Simulation summary

BiNa2SbO6 (space group R3) was studied in DFT (PBE), where its shear sound speed (polycrystalline) equals 2.338 km/s and its Θ_D (elastic) equals 319.8 K.
Co4Fe4V3MnSi4 (space group P-43m) was studied in PET-OMat-S (machine-learned potential), where its shear sound speed (polycrystalline) equals 3.711 km/s and its Θ_D (elastic) equals 552.3 K.
Within PET-MAD-S 1.6 (machine-learned potential), MgCd2Ag3 intermetallic (space group P-3m1) is found to have a shear sound speed (polycrystalline) of 1.469 km/s and a Θ_D (elastic) of 186.9 K.
Within PET-OMat-S (machine-learned potential), B12AsP (space group R3m) is found to have a shear sound speed (polycrystalline) of 7.274 km/s and a Θ_D (elastic) of 1143 K.
the titanium cobalt palladium germanide Ti3Co2PdGe3 (space group Amm2) was studied in SevenNet-0 (machine-learned potential), where its shear sound speed (polycrystalline) equals 2.291 km/s and its Θ_D (elastic) equals 316.1 K.
Within PET-MAD-S 1.6+D3(BJ) (machine-learned potential), Rb8Se3S (space group Pm-3m) is found to have a shear sound speed (polycrystalline) of 1.444 km/s and a Θ_D (elastic) of 139.6 K.
Within GFN1-xTB (tight binding), Al5GaInPAs6 (space group Cm) is found to have a shear sound speed (polycrystalline) of 2.502 km/s and a Θ_D (elastic) of 295.7 K.
Within DFT (PBEsol), the aluminum indium nitride Al3InN4 (space group P-43m) is found to have a shear sound speed (polycrystalline) of 4.610 km/s and a Θ_D (elastic) of 675.6 K.